Calculated properties

Formula & Space group & Method & Cell volume per atom [Å³/atom] \\
\hline
YPt₂Zn₅ & Immm & DFT-r2SCAN & 17.1 \\